Computed values

1. intermetallic La3Pd4Zn7 [C2/m]: DFT-r2SCAN zinc 3d occupation number per atom 10, Zn 3d-band center vs. E_F (occupied states) -7.38 eV
2. intermetallic TiTa [P2_1/m]: DFT-r2SCAN titanium 3d occupation number per atom 2.9, Ti 3d-band center vs. E_F (occupied states) -1.29 eV, tantalum 5d occupation number per atom 4.1, Ta 5d-band center vs. E_F (occupied states) -1.72 eV
3. niobium rhodium telluride Nb2RhTe4 [C2/m]: DFT-r2SCAN rhodium 4d occupation number per atom 8.4, Rh 4d-band center vs. E_F (occupied states) -2.64 eV, niobium 4d occupation number per atom 4.4, Nb 4d-band center vs. E_F (occupied states) -2.35 eV, tellurium 5s occupation number per atom 1.7, Te 5s-band center vs. E_F (occupied states) -11.99 eV
4. Hg3CrO5 [Pca21]: r2SCAN+U mercury 5d occupation number per atom 9.8, barycentre of the filled part of the Hg 5d band referenced to the valence band edge E_v -5.24 eV, chromium 3d occupation number per atom 3.9, barycentre of the filled part of the Cr 3d band referenced to the valence band edge E_v -4.09 eV, oxygen 2p occupation number per atom 4.8, barycentre of the filled part of the O 2p band referenced to the valence band edge E_v -2.68 eV
5. cesium lutetium magnesium selenide CsLuMgSe3 [Cmcm]: r2SCAN+rVV10 cesium 5p occupation number per atom 6.0, barycentre of the filled part of the Cs 5p band referenced to the valence band edge E_v -7.81 eV, lutetium 5d occupation number per atom 1.9, lutetium 4f occupation number per atom 14, barycentre of the filled part of the Lu 4f band referenced to the valence band edge E_v -4.13 eV, selenium 4p occupation number per atom 5.0
6. ZrRu4Ga3 [R-3m]: DFT-r2SCAN zirconium 4d occupation number per atom 2.9, Zr 4d-band center vs. E_F (occupied states) -2.83 eV, ruthenium 4d occupation number per atom 7.4, Ru 4d-band center vs. E_F (occupied states) -2.10 eV, gallium 4s occupation number per atom 1.0, Ga 4s-band center vs. E_F (occupied states) -7.24 eV
7. intermetallic Sc5Ir2In4 [Pbam]: DFT-r2SCAN indium 5p occupation number per atom 2.5, In 5p-band center vs. E_F (occupied states) -2.62 eV
8. Rb2LiSbS4 [Fddd]: r2SCAN+rVV10 rubidium 4p occupation number per atom 6.0, barycentre of the filled part of the Rb 4p band referenced to the valence band edge E_v -10.28 eV, antimony 5s occupation number per atom 1.3, barycentre of the filled part of the Sb 5s band referenced to the valence band edge E_v -10.46 eV, antimony 5p occupation number per atom 2.6, sulfur 3p occupation number per atom 4.9
9. MnCaOSe [Pnma]: DFT-r2SCAN manganese 3d occupation number per atom 5.3, barycentre of the filled part of the Mn 3d band referenced to the valence band edge E_v -2.14 eV, oxygen 2p occupation number per atom 5.3, barycentre of the filled part of the O 2p band referenced to the valence band edge E_v -3.67 eV, selenium 4p occupation number per atom 5.3, barycentre of the filled part of the Se 4p band referenced to the valence band edge E_v -2.42 eV
10. gadolinium nickel silicide GdNiSi2 [Cmcm]: DFT-r2SCAN silicon 3p occupation number per atom 2.9, Si 3p-band center vs. E_F (occupied states) -3.70 eV
11. C16H9F4IN4O [P-1]: r2SCAN+rVV10 nitrogen 2p occupation number per atom 3.4, barycentre of the filled part of the N 2p band referenced to the valence band edge E_v -4.59 eV, iodine 5p occupation number per atom 4.8, barycentre of the filled part of the I 5p band referenced to the valence band edge E_v -1.74 eV, fluorine 2p occupation number per atom 5.2, barycentre of the filled part of the F 2p band referenced to the valence band edge E_v -6.52 eV
12. potassium tin oxide K2SnO3 [Pnma]: DFT-r2SCAN oxygen 2p occupation number per atom 5.1, barycentre of the filled part of the O 2p band referenced to the valence band edge E_v -1.37 eV